Q: What does r²SCAN + Landauer transport give for the (10-13) twin boundary in WC-type WC (remark: this method missed its lab check on pure metals' clean boundaries; may not be converged)?
A: The area-specific resistance is 9.53 fΩ m², the average electron reflection coefficient is 70.1 % and the area-normalised Landauer conductance, G/A is 0.07354 ×10¹⁵ S/m².

Task: estimate the LAK + Landauer transport result for the fcc Cu(111)/hcp Ti(0001)/fcc Cu(111) junction with 4 atomic layers of Ti (layers named in order from the bottom, domain matching 4:3:4 in surface cells, strain within 0.4%, close-packed rows offset in azimuth by 30° then 30° relative to the preceding layer, one lead twinned relative to the other) (remark: the same calculation in r2SCAN missed its lab check on sharp joins of pure metals; an idealized interface).
Answer: area-specific resistance 5.56 fΩ m², average electron reflection coefficient 86.1 % and area-normalised Landauer conductance, G/A 0.1549 ×10¹⁵ S/m²

Task: estimate the PBEsol + Landauer transport result for the (43-74) twin boundary in hcp Ru (remark: the same calculation in r2SCAN missed its lab check; a lower structure may exist).
Answer: area-specific resistance 0.563 fΩ m², average electron reflection coefficient 47.0 % and area-normalised Landauer conductance, G/A 0.8354 ×10¹⁵ S/m²

Q: What does LAK + Landauer transport give for the Σ27 (552)[1-10] symmetric tilt grain boundary in bcc W (remark: the same calculation in r2SCAN missed its lab check)?
A: The area-specific resistance is 2.24 fΩ m², the average electron reflection coefficient is 61.7 % and the area-normalised Landauer conductance, G/A is 0.2752 ×10¹⁵ S/m².

Q: What does LAK + Landauer transport give for the C11b WSi2(110)/F/C11b WSi2(110) junction with 7.1 F atoms/nm² (stack given from the bottom upwards, close-packed rows aligned) (remark: the same calculation in r2SCAN missed its lab check on sharp joins of pure metals; an idealized interface; sensitive to the cell, as the crystal has few channels; a lower structure may exist)?
A: The area-specific resistance is 12.5 fΩ m², the average electron reflection coefficient is 60.9 % and the area-normalised Landauer conductance, G/A is 0.04879 ×10¹⁵ S/m².

Task: estimate the PBEsol + Landauer transport result for hcp Ru(0001) / Ti-terminated rocksalt TiN(111) (7 atomic planes) / hcp Ru(0001) (films in order from the bottom, supercell of 9/7/9 surface cells, strained ≤ 1.6% to match, close-packed rows of each film at 19° then 19° to those of the film below) (remark: the same calculation in r2SCAN missed its lab check on sharp joins of pure metals; an idealized interface).
Answer: area-specific resistance 2.05 fΩ m², average electron reflection coefficient 77.7 % and area-normalised Landauer conductance, G/A 0.3796 ×10¹⁵ S/m²

Q: What does r²SCAN + Landauer transport give for the (11-24) TB in TaN (WC structure) (remark: this method missed its lab check on pure metals' clean boundaries; sensitive to the cell, as the crystal has few channels)?
A: The area-specific resistance is 557 fΩ m², the average electron reflection coefficient is 93.5 % and the area-normalised Landauer conductance, G/A is 0.001679 ×10¹⁵ S/m².

Q: What does LAK + Landauer transport give for the Σ3 (112)[1-10] symmetric tilt grain boundary in fcc Ag (remark: the same calculation in r2SCAN missed its lab check; a lower structure may exist)?
A: The area-specific resistance is 0.0901 fΩ m², the average electron reflection coefficient is 7.26 % and the area-normalised Landauer conductance, G/A is 0.8057 ×10¹⁵ S/m².

Q: What does PBEsol + Landauer transport give for the D023 Al3Zr(114) / 7.7 F atoms per nm² / D023 Al3Zr(114) junction (stacking from bottom to top, close-packed rows parallel, leads aligned) (remark: the same calculation in r2SCAN missed its lab check on sharp joins of pure metals; an idealized interface)?
A: The area-specific resistance is 2.84 fΩ m², the average electron reflection coefficient is 52.3 % and the area-normalised Landauer conductance, G/A is 0.1845 ×10¹⁵ S/m².

Task: estimate the LAK + Landauer transport result for the Σ13 (31-40)[0001] symmetric tilt grain boundary in hcp Hf (remark: the same calculation in r2SCAN missed its lab check; may depend on the cell's size).
Answer: area-specific resistance 5.55 fΩ m², average electron reflection coefficient 73.8 % and area-normalised Landauer conductance, G/A 0.1330 ×10¹⁵ S/m²

Q: What does PBEsol with spin–orbit coupling + Landauer transport give for the Os-rich antiphase boundary on (2 1 0) with displacement vector 1/2[1 -1 1] in CsCl-type OsAl (remark: the same calculation in r2SCAN missed its lab check on pure metals' clean boundaries; may not be converged)?
A: The area-specific resistance is 1.93 fΩ m², the average electron reflection coefficient is 70.5 % and the area-normalised Landauer conductance, G/A is 0.3648 ×10¹⁵ S/m².

Task: estimate the LAK + Landauer transport result for the Σ5 (790)/(11 -3 0)[001] asymmetric tilt grain boundary in bcc Ta (remark: the same calculation in r2SCAN missed its lab check).
Answer: area-specific resistance 0.884 fΩ m², average reflection probability R for electrons incident from the (790) grain 58.9 %, average reflection probability R for electrons incident from the (11 -3 0) grain 60.1 % and area-normalised Landauer conductance, G/A 0.6731 ×10¹⁵ S/m²

Q: What does LAK + Landauer transport give for the Σ57 (445)[1-10] symmetric tilt grain boundary in CsCl-type NiAl (remark: the same calculation in r2SCAN missed its lab check on pure metals' clean boundaries)?
A: The area-specific resistance is 0.689 fΩ m², the average electron reflection coefficient is 42.5 % and the area-normalised Landauer conductance, G/A is 0.6176 ×10¹⁵ S/m².

Q: What does PBEsol + Landauer transport give for the bcc Mo(110) / 1 atomic plane of hcp Ti(0001) / bcc Mo(110) junction (stacking listed from the bottom, 15:14:15 coincidence supercell, up to 0.9% strain, close-packed rows aligned) (remark: the same calculation in r2SCAN missed its lab check on sharp joins of pure metals; an idealized interface; a layer is distorted or partly rebuilt)?
A: The area-specific resistance is 0.685 fΩ m², the average electron reflection coefficient is 45.0 % and the area-normalised Landauer conductance, G/A is 0.6572 ×10¹⁵ S/m².

Task: estimate the r²SCAN + Landauer transport result for the asymmetric 34.3° tilt grain boundary about [110], (-6 6 5)/(1 -1 -3) in bcc Mo (remark: this method missed its lab check).
Answer: area-specific resistance 1.00 fΩ m², average reflection probability R for electrons incident from the (-6 6 5) grain 54.5 %, average reflection probability R for electrons incident from the (1 -1 -3) grain 55.5 % and area-normalised Landauer conductance, G/A 0.5477 ×10¹⁵ S/m²

Q: What does LAK + Landauer transport give for the asymmetric 50.1° grain boundary (2 -3 0)/(-2 8 -7) (Σ39) in L12 Ni3Si (remark: the same calculation in r2SCAN missed its lab check on pure metals' clean boundaries)?
A: The area-specific resistance is 6.81 fΩ m², the average reflection probability R for electrons incident from the (2 -3 0) grain is 70.1 %, the average reflection probability R for electrons incident from the (-2 8 -7) grain is 70.5 % and the area-normalised Landauer conductance, G/A is 0.1032 ×10¹⁵ S/m².

Q: What does LAK + Landauer transport give for the Σ29 (423)[11-2] symmetric tilt grain boundary in fcc Au (remark: the same calculation in r2SCAN missed its lab check)?
A: The area-specific resistance is 0.289 fΩ m², the average electron reflection coefficient is 20.1 % and the area-normalised Landauer conductance, G/A is 0.6935 ×10¹⁵ S/m².

Q: What does PBEsol + Landauer transport give for the Σ73 (981)[-111] symmetric tilt grain boundary in fcc Cu (remark: the same calculation in r2SCAN missed its lab check; may include another fault beside the boundary; a lower structure may exist; may depend on the cell's size; the boundary changed form in its last relaxation)?
A: The area-specific resistance is 0.0554 fΩ m², the average electron reflection coefficient is 6.09 % and the area-normalised Landauer conductance, G/A is 1.100 ×10¹⁵ S/m².

Task: estimate the r²SCAN + Landauer transport result for the fcc Cu(111) / MnP-type NiSi(010) junction (listed from the bottom up, matched at 16:3 surface cells, strained by up to 2.4%, each crystal's close-packed rows turned from the last one's by 9°) (remark: this method missed its lab check on sharp joins of pure metals; an idealized interface).
Answer: area-specific resistance 0.787 fΩ m², mean electron reflectivity seen from the lower Cu 57.0 %, mean reflection probability, electrons incident from upper NiSi 18.5 % and area-normalised Landauer conductance, G/A 0.4797 ×10¹⁵ S/m²

Task: estimate the LAK + Landauer transport result for the fcc Ir(111) / ~5 Å melt-quenched TiN / fcc Ir(111) junction (selected as lowest-energy of 3 small samples, stacking from the bottom, close-packed rows parallel, aligned leads) (remark: the same calculation in r2SCAN missed its lab check on sharp joins of pure metals; a learned potential made the glass; the film has reacted with the leads).
Answer: area-specific resistance 3.75 fΩ m², average electron reflection coefficient 87.5 % and area-normalised Landauer conductance, G/A 0.2334 ×10¹⁵ S/m²

Task: estimate the PBEsol + Landauer transport result for the θ-CuAl2/Cl/θ-CuAl2 stack ((110) leads, Al-terminated bottom lead, Al2-terminated top lead, 11.5 Cl atoms/nm²) (stack given from the bottom upwards, close-packed rows aligned) (remark: the same calculation in r2SCAN missed its lab check on sharp joins of pure metals; an idealized interface; may not be converged; tunneling, so only an order of magnitude; a lower structure may exist).
Answer: area-specific resistance 1520 fΩ m², average electron reflection coefficient 99.9 % and area-normalised Landauer conductance, G/A 0.0006596 ×10¹⁵ S/m²

Task: estimate the LAK + Landauer transport result for the asymmetric 40.5° grain boundary (5 -14 3)/(-5 -13 6) (Σ23) in fcc Ir (remark: the same calculation in r2SCAN missed its lab check).
Answer: area-specific resistance 0.716 fΩ m², average reflection probability R for electrons incident from the (5 -14 3) grain 59.2 %, average reflection probability R for electrons incident from the (-5 -13 6) grain 58.5 % and area-normalised Landauer conductance, G/A 0.8219 ×10¹⁵ S/m²

Q: What does r²SCAN + Landauer transport give for the fcc Cu(111) / ~10 Å melt-quenched Ta2N / fcc Cu(111) junction (the lowest in energy of 3 small samples, listed from the bottom up, close-packed rows parallel, the two leads twinned) (remark: this method missed its lab check on sharp joins of pure metals; a learned potential made the glass)?
A: The area-specific resistance is 2.77 fΩ m², the average electron reflection coefficient is 75.6 % and the area-normalised Landauer conductance, G/A is 0.2725 ×10¹⁵ S/m².

Task: estimate the PBEsol + Landauer transport result for the Σ59 (553)[1-10] symmetric tilt grain boundary in fcc Al (remark: the same calculation in r2SCAN missed its lab check).
Answer: area-specific resistance 0.322 fΩ m², average electron reflection coefficient 32.0 % and area-normalised Landauer conductance, G/A 0.9949 ×10¹⁵ S/m²

Task: estimate the PBEsol + Landauer transport result for the Σ17 (410)[001] symmetric tilt grain boundary in CsCl-type RhAl (remark: the same calculation in r2SCAN missed its lab check on pure metals' clean boundaries).
Answer: area-specific resistance 1.74 fΩ m², average electron reflection coefficient 45.0 % and area-normalised Landauer conductance, G/A 0.2583 ×10¹⁵ S/m²

Q: What does LAK + Landauer transport give for the Σ11 (113)[1-10] symmetric tilt grain boundary in CsCl-type IrAl (remark: the same calculation in r2SCAN missed its lab check on pure metals' clean boundaries)?
A: The area-specific resistance is 11.3 fΩ m², the average electron reflection coefficient is 76.1 % and the area-normalised Landauer conductance, G/A is 0.06754 ×10¹⁵ S/m².

Task: estimate the PBEsol + Landauer transport result for the (110) twin boundary in B20 CoSi (remark: the same calculation in r2SCAN missed its lab check on pure metals' clean boundaries; a lower structure may exist; sensitive to the cell, as the crystal has few channels; may not be converged).
Answer: area-specific resistance 17.6 fΩ m², average electron reflection coefficient 57.1 % and area-normalised Landauer conductance, G/A 0.03241 ×10¹⁵ S/m²

Q: What does PBEsol + Landauer transport give for Mo substituting for Si at the asymmetric 60° grain boundary (-9 3 4)/(-5 -1 20) in C11b MoSi2 (lowest arrangement found, 3.32 antisite atoms per nm²) (remark: the same calculation in r2SCAN missed its lab check on pure metals' clean boundaries; sensitive to the cell, as the crystal has few channels)?
A: The area-specific resistance is 22.6 fΩ m², the average reflection probability R for electrons incident from the (-9 3 4) grain is 73.8 %, the average reflection probability R for electrons incident from the (-5 -1 20) grain is 78.5 % and the area-normalised Landauer conductance, G/A is 0.03377 ×10¹⁵ S/m².

Q: What does LAK + Landauer transport give for the fcc Rh Σ9[1-10](771)/(-5-57) ATGB (remark: the same calculation in r2SCAN missed its lab check)?
A: The area-specific resistance is 0.403 fΩ m², the average reflection probability R for electrons incident from the (771) grain is 49.0 %, the average reflection probability R for electrons incident from the (-5-57) grain is 47.2 % and the area-normalised Landauer conductance, G/A is 1.194 ×10¹⁵ S/m².

Task: estimate the LAK + Landauer transport result for the Σ11 (113)[1-10] symmetric tilt grain boundary in fluorite CoSi2 (remark: the same calculation in r2SCAN missed its lab check on pure metals' clean boundaries).
Answer: area-specific resistance 2.05 fΩ m², average electron reflection coefficient 62.0 % and area-normalised Landauer conductance, G/A 0.3027 ×10¹⁵ S/m²

Task: estimate the LAK + Landauer transport result for the MnP-type NiSi(010) / 7 atomic planes of Ta-terminated rock-salt TaN(111) / MnP-type NiSi(010) junction (listed from the bottom up, matched at 3:10:3 surface cells, strained by up to 2.3%, each crystal's close-packed rows turned from the last one's by 7° then 7°) (remark: the same calculation in r2SCAN missed its lab check on sharp joins of pure metals; an idealized interface; a lower structure may exist).
Answer: area-specific resistance 3.54 fΩ m², average electron reflection coefficient 66.0 % and area-normalised Landauer conductance, G/A 0.1862 ×10¹⁵ S/m²

Q: What does r²SCAN + Landauer transport give for the (111)_fcc/(0001)_hcp interphase boundary between Cu and Ru (lower crystal first, 16:13 ratio of surface cells, max. strain 1.9%, 14° between close-packed directions of adjacent crystals) (remark: this method missed its lab check; an idealized interface)?
A: The area-specific resistance is 1.10 fΩ m², the mean electron reflectivity seen from the lower Cu is 51.7 %, the mean electron reflection probability for incidence from the upper Ru is 67.5 % and the area-normalised Landauer conductance, G/A is 0.5400 ×10¹⁵ S/m².